First-principles data

Crystal, Symmetry, System, Theory, Remark, Result
VHf2SeS5, Cm, -, DFT (LDA), doubtful: it includes the strain energy of another functional's geometry, formation energy from the elements -1.5 eV per atom
IrRh2In4, R-3m, "(10-11) surface, 7.7 Å film", hybrid DFT (HSE06), -, average DOS within approximately ±0.2 eV of the Fermi level 0.447 states/eV per atom
CuAlF6, R-3, "neutral Al vacancy (V(Al)), supercell of 32 atoms", DFT (r2SCAN), -, average outward relaxation of the first-neighbor shell around the defect 0.115 angstrom; largest atomic shift in the host crystal 0.134 angstrom
Ti8MoSi3C3, Cm, dopant pair: middle, hybrid DFT (HSE06), -, average DOS within approximately ±0.4 eV of the Fermi level 0.390 states/eV per atom
Nb5Mo, P4/mmm, "Mn substituting for Nb (site 1 of 3), 1 in 20", vdW-DF-cx, -, average DOS within approximately ±0.4 eV of the Fermi level 1.117 states/eV per atom
FeCo2Pt, -, "(100) slab, approximately 7 Å thick", DFT (r2SCAN), -, work function Φ 4.6 eV
ordered Sc0.5Ga0.25Al0.25N, Pm, "neutral N vacancy (V(N)) (next to 1 Al, 2 Ga and 1 Sc), supercell of 32 atoms", DFT (r2SCAN), -, average outward relaxation of the first-neighbor shell around the defect -0.023 angstrom; largest atomic shift in the host crystal 0.108 angstrom
ordered Mg0.125Cd0.125Zn0.75S, P-42m, "Bi on the Zn site (Bi(Zn)) (site 1 of 3), substituted fraction x = 1/12", DFT (LDA), doubtful, net spin magnetic moment per cell 0.003 μB; maximum atom-resolved spin moment 0.001 μB
CsGdS2, R-3m, "Rb substituting for Cs, 1 in 7", hybrid DFT (HSE06), doubtful: it includes the strain energy of another functional's geometry, ΔE_sub 0.0 eV
ordered Mg0.25Zn0.75S0.75Se0.25, P3m1, "(11-20) facet, 7.8 Å thick", DFT (LDA), -, E_vac − E_VBM 6.3 eV
WTi2SiC4, P3m1, "(11-20) facet, 8.1 Å thick", DFT (r2SCAN), -, γ_surf 2.0 J m-2
ZrSSe, Pmn2_1, "neutral Se vacancy (V(Se)) (site 2 of 2), supercell of 24 atoms", r²SCAN+D3(BJ), "doubtful: the moment doesn't fit the electron count, so bands are partly filled on this k-mesh", net spin magnetic moment per cell 1.768 μB; maximum atom-resolved spin moment 0.278 μB